Computed values

formula & symmetry & method & result \\
\hline
CuAuAl2S4 & I-42m & DFT (r2SCAN) & field gradient Vzz (Au) -6.65 ×10²¹ V/m²; field gradient's asymmetry (Au) 0.00 \\
CrRhIr & #107 & DFT (r2SCAN) & field gradient Vzz (Ir) 5.30 ×10²¹ V/m²; field gradient's asymmetry (Ir) 0.42; quadrupole coupling size (Ir) 105 MHz; highest NQR line (Ir) 53.8 MHz \\
Y$_2$IrCu & #11 & DFT (r2SCAN) & field gradient Vzz (Ir) 12.8 ×10²¹ V/m²; field gradient's asymmetry (Ir) 0.03; quadrupole coupling size (Ir) 253 MHz; highest NQR line (Ir) 127 MHz \\
LaPdPt$_3$B & #191 & DFT (r2SCAN) & field gradient Vzz (Pt) -21.3 ×10²¹ V/m²; field gradient's asymmetry (Pt) 0.60 \\
Y$_3$Pt$_2$AuZn$_3$ & #189 & DFT (r2SCAN) & field gradient Vzz (Pt) 29.1 ×10²¹ V/m²; field gradient's asymmetry (Pt) 0.00; field gradient Vzz (Au) 5.93 ×10²¹ V/m²; field gradient's asymmetry (Au) 0.00 \\
Mg4IrAu2 & R-3m & DFT (r2SCAN) & field gradient Vzz (Ir) -3.89 ×10²¹ V/m²; field gradient's asymmetry (Ir) 0.00; quadrupole coupling size (Ir) 76.7 MHz; highest NQR line (Ir) 38.3 MHz; field gradient Vzz (Au) -5.42 ×10²¹ V/m²; field gradient's asymmetry (Au) 0.00 \\
Nb$_2$Pd$_2$Pt & #71 & DFT (r2SCAN) & field gradient Vzz (Pt) -8.08 ×10²¹ V/m²; field gradient's asymmetry (Pt) 0.05 \\
CaPd$_2$Au & #123 & DFT (r2SCAN) & field gradient Vzz (Au) -18.8 ×10²¹ V/m²; field gradient's asymmetry (Au) 0.00; quadrupole coupling size (Au) 248 MHz; highest NQR line (Au) 124 MHz \\